Calculated properties

HSE06 hybrid DFT run on cubic diamond (carbon), Be-C pair (Be(C)–C(i)), charge -1, spin 1/2, about C1 symmetry, nucleus: C with 2 C at 1.25 to 1.34 Å and 1 Be at 1.59 Å, part of the defect and with the most spin (remark: this charge is never the stable one) finished: principal ¹³C hyperfine value (smallest in size) = 66.0 MHz, principal ¹³C hyperfine value (middle in size) = 81.0 MHz, principal ¹³C hyperfine value (largest in size) = 290 MHz, core-polarization part of the isotropic ¹³C hyperfine coupling = -90.1 MHz
HSE06 hybrid DFT run on 4H-carborundum, Ti-C pair (Ti(Si)–C(i)), 4H polytype, charge +1, spin 1/2, on the quasi-cubic site of Si, about Cs symmetry, nucleus: C with 3 Si at 1.84 to 1.86 Å and 1 Ti at 2.02 Å, 2.89 Å from the atom with the most spin (remark: this charge is never the stable one) finished: principal ¹³C hyperfine value (smallest in size) = -1.69 MHz, principal ¹³C hyperfine value (middle in size) = -1.83 MHz, principal ¹³C hyperfine value (largest in size) = 15.1 MHz, core-polarization part of the isotropic ¹³C hyperfine coupling = -4.69 MHz